Simulation summary

r2SCAN+rVV10 predicts that Cu(IO3)(OH) (Pnma) has a vibrational free energy at 50 K of 100 meV/atom, a vibrational free energy at 100 K of 98 meV/atom, a vibrational free energy at 200 K of 88 meV/atom, a vibrational free energy at 298 K of 71 meV/atom, a vibrational free energy at 600 K of -12 meV/atom and a vibrational free energy at 1000 K of -174 meV/atom.
r2SCAN+rVV10 gives Ga3AsTeSe2 (Cm) a vibrational free energy at 50 K of 28 meV/atom, a vibrational free energy at 100 K of 23 meV/atom, a vibrational free energy at 200 K of 1 meV/atom, a vibrational free energy at 298 K of -32 meV/atom, a vibrational free energy at 600 K of -176 meV/atom and a vibrational free energy at 1000 K of -426 meV/atom.